Within PBEsol, Ag<sub>2</sub>InGaO<sub>4</sub> (space group P-3m1, #164) is found to have an average volume per atom of 13 Å3/atom.
NiNbP<sub>2</sub> (space group P6<sub>3</sub>/mmc, #194) was studied in PBEsol, where its formation energy equals -0.9 eV atom⁻¹.
Within vdW-DF2, hafnium molybdate (HfMo<sub>2</sub>O<sub>8</sub>) (space group P-3m1, #164) (-3.6% biaxial strain in the (0001) plane, other dimensions held) is found to have a lowest Γ-point phonon frequency excluding acoustic modes (imaginary reported as negative) of -64.18 cm-1.
SrW<sub>2</sub>Si<sub>2</sub>C (space group P4/mmm, #123) was studied in MACE-MPA-0 (machine-learned potential) (remark: without LO-TO splitting), where its highest-frequency Γ mode without LO–TO splitting equals 493 cm-1.
Within PET-MAD-S 1.6 (machine-learned potential), Ta<sub>2</sub>WRu<sub>3</sub> (space group Amm2, #38) is found to have an average volume per atom of 16 Å3/atom.
Within r²SCAN+rVV10, GeSc<sub>2</sub>Te<sub>4</sub> (space group R-3m, #166) (+1% biaxial strain in the (0001) plane) (remark: without LO-TO splitting) is found to have a highest-frequency Γ mode without LO–TO splitting of 244 cm-1.
La<sub>2</sub>Pt<sub>4</sub>ZnAg<sub>3</sub> (space group C222, #21) (-1% biaxial strain in the (100) plane) was studied in r²SCAN, where its lowest Γ-point phonon frequency excluding acoustic modes (imaginary reported as negative) equals 40.93 cm-1.
RbTlIn<sub>2</sub>Cl<sub>4</sub> (space group P2/m, #10) was studied in LDA, where its arithmetic mean of the Voigt and Reuss shear moduli equals 7.98 GPa, its modulus of elasticity (Hill average) equals 21.75 GPa, its ν<sub>H</sub> equals 0.364, its polycrystalline longitudinal sound velocity equals 2.876 km/s and its speed of sound (shear waves, polycrystal) equals 1.330 km/s.
Within PBEsol, Ca<sub>2</sub>Au<sub>2</sub>AsBi (space group P3m1, #156) is found to have a DOS within ~0.2 eV of E<sub>F</sub> of 0.105 states/eV per atom, an arithmetic mean of the Voigt and Reuss shear moduli of 27.02 GPa, a modulus of elasticity (Hill average) of 71.01 GPa, a stiffness matrix element C11 of 118.4 GPa, a stiffness matrix element C12 of 73.95 GPa and a stiffness matrix element C13 of 41.06 GPa.
Within MACE-MPA-0 (machine-learned potential), TiCr<sub>2</sub> (space group Fd-3m, #227) (+3% biaxial strain in the (001) plane) is found to have a strain-induced change in total energy of 9.875 meV per atom and an average in-plane stress (σ<sub>xx</sub> + σ<sub>yy</sub>)/2 (tensile > 0) of 4.177 GPa.
Within vdW-DF-cx, Nb10GaGe (space group C2/m) (remark: doubtful: it includes the strain energy of another functional's geometry) is found to have a formation energy of -0.2 eV atom⁻¹.
Mo<sub>2</sub>RhNi (space group I4/mmm, #139) was studied in r²SCAN, where its intrinsic resistivity at 300 K equals 22 μΩ cm.
GaAl<sub>2</sub>P<sub>3</sub> (space group Imm2, #44) (+1% uniaxial strain along [100]) was studied in HLE17, where its calculated lowest direct bandgap equals 3.024 eV.
TiNbP<sub>2</sub> (space group R3m, #160) was studied in r²SCAN, where its density ρ equals 5.318 g/cc, its mean distance to the closest neighbouring atom equals 2.478 Å, its unit-cell parameter a equals 3.485 Å, its cell length c equals 18.06 Å and its ⟨d⟩ from the Ti site to its 6 NNs equals 2.494 Å.
Hf<sub>5</sub>Mo (space group Cmmm, #65) was studied in r²SCAN, where its DOS within ~0.4 eV of E<sub>F</sub> equals 0.971 states/eV per atom.
NbW<sub>2</sub>Pd<sub>3</sub> (space group P4/mmm, #123) was studied in r²SCAN, where its intrinsic resistivity at 300 K equals 17 μΩ cm.
Within PBEsol, ZrTiPt<sub>2</sub>Si<sub>2</sub> (space group P-4m2, #115) (-2.4% biaxial strain in the (100) plane, other dimensions held) (remark: doubtful) is found to have a static dielectric constant κ of 21.
Within PBEsol, α-B (space group R-3m) (-1.5% uniaxial strain along [11-20]) is found to have a lowest Γ-point phonon frequency excluding acoustic modes (imaginary reported as negative) of 488.4 cm-1, an average lattice thermal conductivity at 300 K of 117.7 W m-1 K-1, a lattice thermal conductivity perpendicular to the c axis at 300 K of 93.63 W m-1 K-1, a lattice thermal conductivity parallel to c (300 K) of 165.9 W m-1 K-1 and a direction-averaged lattice contribution to the thermal conductivity at 300 K with every element isotopically pure of 137.2 W m-1 K-1. In experiments on unstrained B (phase not stated), the thermal conductivity is 27 W/(m K) (near room temperature) and the thermal conductivity is 27.6 W/(m K) (300 K). In experiments on unstrained B (β-rhombohedral, R-3m), the thermal conductivity is 0.276 W/(cm K) (polycrystal, 300 K, recommended value, high purity).
Au5Al (space group Cmmm) was studied in PBEsol (remark: without LO-TO splitting), where its highest-frequency Γ mode without LO–TO splitting equals 197 cm-1.
Sr2SnPbSi (space group Pm) (-1.2% biaxial strain in the (010) plane) was studied in PBEsol, where its average volume per atom equals 30 Å3/atom.
Within PET-MAD-S 1.6 (machine-learned potential), MgLa4Zn (space group P4/mmm) is found to have an arithmetic mean of the Voigt and Reuss shear moduli of 15.56 GPa, a modulus of elasticity (Hill average) of 39.70 GPa, a stiffness matrix element C11 of 50.99 GPa, a stiffness matrix element C12 of 29.49 GPa, a stiffness matrix element C13 of 22.42 GPa and a stiffness matrix element C33 of 30.16 GPa.
Si4GeSn3 (space group P2) (-1.2% uniaxial strain along [001]) was studied in r²SCAN, where its unit-cell parameter a equals 5.888 Å, its cell parameter along the b axis equals 5.942 Å, its cell length c equals 5.808 Å, its density ρ equals 4.422 g/cc, its mean distance to the closest neighbouring atom equals 2.484 Å and its min. Sn–1NN distance equals 2.575 Å.
Within mBEEF, Ba<sub>2</sub>CaO<sub>3</sub> (space group Immm, #71) is found to have a formation energy of -2.9 eV atom⁻¹.
chalcopyrite lithium indium telluride (+0.8% biaxial strain in the (110) plane) was studied in r²SCAN+D3(BJ) (remark: without LO-TO splitting), where its highest-frequency Γ mode without LO–TO splitting equals 329 cm-1.